Formula & Symmetry & Case & Theory & Phonon thermal conductivity [W/(m K)] & Isotope-pure lattice thermal conductivity (LTC) [W/(m K)] & Lattice thermal conductivity of a polycrystal with 100 nm grains [W/(m K)] & Lattice thermal diffusivity [mm²/s] & Isochoric volumetric heat capacity [MJ/(m³ K)] & Mode-heat-capacity-weighted average anharmonic linewidth as a percentage of frequency \\
\hline
K2MgH4 & I4/mmm & at 300 K & r²SCAN & 9.2 & 9.4 & 5.0 & 5.7 & 1.62 & 3.4 \\